DFT results

Calculations on K4Na2Li2TeSe3 (space group Fmm2) with PET-OMat-S (machine-learned potential) yield a bulk elastic modulus of 20 GPa. With PET-OMat-S (machine-learned potential), we obtain for CuNi5B6 (space group Cm) a bulk elastic modulus of 187 GPa. Calculations on CdInGaSnAs4 (space group I-4) with PET-MAD-S 1.6 (machine-learned potential) yield a bulk elastic modulus of 56 GPa. Calculations on Y3CoZn2 (space group P4/mmm) with HSE06 yield a bulk elastic modulus of 63 GPa. Calculations on Mg5S4Te (space group I-4) with SevenNet-l3i5 (machine-learned potential) yield a bulk elastic modulus of 50 GPa. With LDA, we obtain for GeAlSbSe (space group P3m1) a bulk elastic modulus of 30 GPa. With GGA-PBEsol, we obtain for RbK3AuICl2 (space group Pm) a bulk elastic modulus of 15 GPa. Calculations on BeMg3TeS3 (space group Cm) with GGA-PBEsol yield a bulk elastic modulus of 55 GPa. Calculations on In3PO7 (space group R3m) with PET-OMat-S (machine-learned potential) yield a bulk elastic modulus of 107 GPa. With EAM (force field), we obtain for Ti4CuAl5 (space group P-6m2) a bulk elastic modulus of 74 GPa. With PET-MAD-S 1.6 (machine-learned potential), we obtain for CaZnAsH (space group R-3m) a bulk elastic modulus of 53 GPa. With HSE06, we obtain for AuGeSb (space group P2_13) a bulk elastic modulus of 89 GPa. With GGA-PBEsol, we obtain for hafnon (HfSiO4) a bulk elastic modulus of 235 GPa. With GGA-PBEsol, we obtain for CdHg2Te3 (space group Cmc2_1) a bulk elastic modulus of 41 GPa. With GGA-PBEsol, we obtain for SiGe9 (space group Cm) a bulk elastic modulus of 70 GPa. Calculations on ZnCdInPN4 (space group Pc) with PET-OMat-S (machine-learned potential) yield a bulk elastic modulus of 141 GPa. With rVV10, we obtain for Al4Se3SH4 (space group P1) a bulk elastic modulus of 18 GPa. With r²SCAN, we obtain for Gd3ZrO (space group P-4m2) a bulk elastic modulus of 63 GPa. Calculations on Ca2Cd2SiGe (space group Imma) with PET-OMat-S (machine-learned potential) yield a bulk elastic modulus of 48 GPa. With GGA-PBEsol, we obtain for Rb2Li2GeO4 (space group C2/m) a bulk elastic modulus of 72 GPa. With PET-OMat-S (machine-learned potential), we obtain for Ba2Li2CoO2Se2 (space group I4/mmm) (remark: doubtful: it relaxed to a cell whose proportions differ from the given one's by over 8%) a bulk elastic modulus of 57 GPa. With r²SCAN, we obtain for Nb5Pt (space group Cmmm) a bulk elastic modulus of 199 GPa. With EAM (force field), we obtain for Co5Al3 (space group Im-3m) a bulk elastic modulus of 158 GPa. Calculations on Ca2Rh (space group Fm-3m) with PET-OMAD-S (machine-learned potential) yield a bulk elastic modulus of 45 GPa. With GGA-PBEsol, we obtain for Ti4C2PSe (space group P-6m2) a bulk elastic modulus of 189 GPa. Calculations on CdLa3O (space group Pm-3m) with HSE06 yield a bulk elastic modulus of 63 GPa. Calculations on TiFe4Pd (space group F-43m) with EAM (force field) yield a bulk elastic modulus of 192 GPa. Calculations on ZrNbSi2 (space group P2_1/m) with PET-OMat-S (machine-learned potential) yield a bulk elastic modulus of 160 GPa. With PET-OMat-S (machine-learned potential), we obtain for Mo2Sn3Pb (space group Fmm2) a bulk elastic modulus of 104 GPa. With MACE-MPA-0 (machine-learned potential), we obtain for WPtRh (space group I4mm) a bulk elastic modulus of 271 GPa. Calculations on Ti2SnS5Se (space group P3m1) with rVV10 yield a bulk elastic modulus of 40 GPa. Calculations on Pd2GaSi (space group P4/mmm) with PET-OMat-S (machine-learned potential) yield a bulk elastic modulus of 126 GPa.